{"formula": "tetragonal Ti5Tc2Zn", "sg": "P4/mmm", "xc": "isotropic Eliashberg theory in PBEsol", "superconducting transition temperature from isotropic Eliashberg theory [K]": 5.2}
{"formula": "cubic RbBiO3", "sg": "Pm-3m", "xc": "isotropic Eliashberg theory in PBEsol", "superconducting transition temperature from isotropic Eliashberg theory [K]": 9.4}
{"formula": "LaAcPt2Si2", "sg": "P-6m2", "xc": "isotropic Eliashberg theory in PBEsol", "superconducting transition temperature from isotropic Eliashberg theory [K]": 7.2}
{"formula": "tetragonal LiZrIn2", "sg": "P4/mmm", "xc": "isotropic Eliashberg theory in PBEsol", "superconducting transition temperature from isotropic Eliashberg theory [K]": 0.6}
{"formula": "trigonal Th3C2N", "sg": "P-3m1", "xc": "isotropic Eliashberg theory in PBEsol", "superconducting transition temperature from isotropic Eliashberg theory [K]": 10.4}
{"formula": "PdAu2", "sg": "Cmcm", "xc": "isotropic Eliashberg theory in PBEsol", "superconducting transition temperature from isotropic Eliashberg theory [K]": 0.0}
{"formula": "tetragonal CaHf2TaHg2", "sg": "P4/mmm", "xc": "isotropic Eliashberg theory in PBEsol", "superconducting transition temperature from isotropic Eliashberg theory [K]": 2.2}
{"formula": "trigonal Ba4PtGa2", "sg": "P-3m1", "xc": "isotropic Eliashberg theory in PBEsol", "superconducting transition temperature from isotropic Eliashberg theory [K]": 0.0}
{"formula": "1T-Nb2CS2", "xc": "isotropic Eliashberg theory in PBEsol", "superconducting transition temperature from isotropic Eliashberg theory [K]": 1.1, "experiment": "Nb2CS2 (Tm2S2C type): superconducting temperature 7.6 K"}
{"formula": "Ti2Rh", "sg": "I4/mmm", "xc": "isotropic Eliashberg theory in PBEsol", "superconducting transition temperature from isotropic Eliashberg theory [K]": 0.0}
{"formula": "hexagonal YMgPd2As2", "sg": "P63/mmc", "xc": "isotropic Eliashberg theory in PBEsol", "superconducting transition temperature from isotropic Eliashberg theory [K]": 2.5}
{"formula": "tetragonal Zr4CuGe", "sg": "I422", "xc": "isotropic Eliashberg theory in PBEsol", "superconducting transition temperature from isotropic Eliashberg theory [K]": 3.9}
{"formula": "rhombohedral Ti2ON", "sg": "R-3m", "xc": "isotropic Eliashberg theory in PBEsol", "superconducting transition temperature from isotropic Eliashberg theory [K]": 3.3}
{"formula": "cubic HfAs", "sg": "Fm-3m", "xc": "isotropic Eliashberg theory in r2SCAN", "superconducting transition temperature from isotropic Eliashberg theory [K]": 6.9}
{"formula": "Ra4AuHg2Tl", "sg": "R-3m", "xc": "isotropic Eliashberg theory in PBEsol", "superconducting transition temperature from isotropic Eliashberg theory [K]": 0.4}
{"formula": "tetragonal Zr2Nb5Zn", "sg": "P4/mmm", "xc": "isotropic Eliashberg theory in PBEsol", "superconducting transition temperature from isotropic Eliashberg theory [K]": 9.4}